crystal	space group	method	lowest zone-center optical phonon frequency (negative if imaginary) [cm⁻¹]
Zr<sub>2</sub>TiIr<sub>2</sub>In<sub>3</sub>	#38	PET-OMat-S (machine-learned potential)	73.53